DFT results

PBEsol gives TaVWSi6 [Fmm2] (remark: without LO-TO splitting) a top zone-centre optical mode of 417 cm-1.